DFT results

When a (001) slab of Hf₂P₃Pd₃ [Pnma] is calculated with DFT (PBEsol), the surface energy is 1.20 J/m². When the (10-17) surface of GeSe2 [R-3m] is calculated with r²SCAN+rVV10, the surface energy is 0.21 J/m². We ran r²SCAN+rVV10 on the (11-23) surface of GaC3NH12 [R3m] (remark: may be polar) and found that its surface energy is 0.28 J/m². We ran DFT (r2SCAN) on a (110) slab of CNTi₂ [P4/mmm] and found that its surface energy is 1.56 J/m². We ran DFT (r2SCAN) on a (0001) slab of Mg₈N₆Zn [P6₃/mcm] (remark: may be polar) and found that its surface energy is 1.59 J/m². We ran DFT (r2SCAN) on a (110) slab of garnet-type Ge₃O₁₂Sc₂Sr₃ (remark: may be polar) and found that its surface energy is 1.80 J/m². We ran DFT (r2SCAN) on a (100) slab of sodium tungstate (Na₂WO₄) [Fd-3m] and found that its surface energy is 0.54 J/m². We ran DFT (r2SCAN) on a (210) slab of AlTb₂ [Pnma] and found that its surface energy is 1.13 J/m².